Simulation summary

Task: estimate the SCAN+rVV10 result for indium at the tin position in Na2SnBr4 [Cmmm] (1-in-4 replacement).
Answer: total spin magnetic moment of the cell 1.001 μ_B and maximum spin magnetic moment on a single atom 0.353 μ_B

Q: What does WC give for hafnium at the zirconium position (13-fold site) in Zr4MoIn3 [P4/mmm] (1-in-16 replacement) (remark: doubtful: it includes the strain energy of another functional's geometry)?
A: The substitution energy E_sub is 0.03 eV.

Q: What does PBE0@PBE give for a neutral cadmium-on-tellurium antisite defect (next to 3 Cd and 1 Zn) in CdZnTe2 [R3m] (-3% biaxial strain in the (0001) plane (cubic {111}), 28-atom supercell)?
A: The calculated width of the largest electronic gap close to E_F is 1.882 eV and the calculated HOMO-LUMO energy gap ΔE_HL is 1.882 eV.

Task: estimate the DFT-HSE06 result for Li2HgSiSe4 [I-42m].
Answer: calculated width of the largest electronic gap close to E_F 2.217 eV and calculated HOMO-LUMO energy gap ΔE_HL 2.217 eV

Task: estimate the DFT-HSE06 result for the (010) surface of AgTlS [Pnma] (8.7 Å film).
Answer: calculated E_g^dir 2.032 eV

Task: estimate the DFT (LDA) result for the VMoMnFeAl (11-20) surface [R3m] (6.1 Å slab).
Answer: WF 5.08 eV

Task: estimate the DFT-r2SCAN result for the Ti2ZnGe3 (010) surface [Amm2] (7.3 Å slab).
Answer: nearest-neighbor distance averaged over all atoms 2.589 Å, z_max − z_min of the slab's atomic positions 5.826 Å and minimum atomic pair distance r_min 2.517 Å

Task: estimate the DFT (LDA) result for a two-dimensional structure of GeGaSbSe [P3m1] (thickness of 2 layers).
Answer: effective mass of electrons 0.13 m₀